Computed values

formula, symmetry, system, functional, remark, result
AgP₂VS₆, No. 13, "2D form, number of layers: 1", PBEsol+DMFT, not the ground state, maximum dynamically screened moment of a d shell in the paramagnetic state 2.005 μ_B; maximum instantaneous local moment of a d shell 2.462 μ_B
Ga₂NiRuCa, No. 119, -, PBEsol+DMFT, -, maximum dynamically screened moment of a d shell in the paramagnetic state 0.051 μ_B; maximum instantaneous local moment of a d shell 1.442 μ_B; QP mass enhancement 1.138
CoFe₅, No. 164, "substitutional Zn on the Fe site (site 2 of 5), 10% Zn doping", PBEsol+DMFT, -, maximum dynamically screened moment of a d shell in the paramagnetic state 1.658 μ_B; maximum instantaneous local moment of a d shell 2.354 μ_B
GaZnTi, No. 194, -, PBEsol+DMFT, -, maximum dynamically screened moment of a d shell in the paramagnetic state 0.138 μ_B; maximum instantaneous local moment of a d shell 1.698 μ_B; QP mass enhancement 1.204